tetragonal VRe2 (#139) / BEEF-vdW (remark: without LO-TO splitting) / top zone-centre optical mode: 280 cm-1
tetragonal Sr2AlNbO6 (#87) / PET-OMAD-S (machine-learned potential) (remark: without LO-TO splitting) / top zone-centre optical mode: 830 cm-1
orthorhombic ZrAg5 (#65) / HSE06 (remark: without LO-TO splitting) / top zone-centre optical mode: 161 cm-1
orthorhombic TaRu3Al2 (#65) / PBEsol (remark: without LO-TO splitting) / top zone-centre optical mode: 348 cm-1
rhombohedral Y2VAu3 (#166) / PBEsol (remark: without LO-TO splitting) / top zone-centre optical mode: 239 cm-1
rhombohedral ordered In0.4Al0.6P0.8Sb0.2 (#160) / GFN1-xTB (tight binding) (remark: without LO-TO splitting) / top zone-centre optical mode: 455 cm-1
monoclinic BaZnSn (#12) / PET-OMat-S (machine-learned potential) (remark: without LO-TO splitting) / top zone-centre optical mode: 141 cm-1
tetragonal V3S2 (#139) / rev-vdW-DF2 (remark: without LO-TO splitting) / top zone-centre optical mode: 401 cm-1
AgTaO3 (C2/m), +1.6% biaxial strain in the (010) plane, other dimensions held / r²SCAN (remark: without LO-TO splitting) / top zone-centre optical mode: 906 cm-1
tetragonal BiTaO4 (#88) / PBEsol (remark: without LO-TO splitting) / top zone-centre optical mode: 790 cm-1
trigonal CGe3Si8 (#156) / PBEsol (remark: without LO-TO splitting) / top zone-centre optical mode: 737 cm-1
tetragonal Al2GeSe (#122) / PBEsol (remark: without LO-TO splitting) / top zone-centre optical mode: 386 cm-1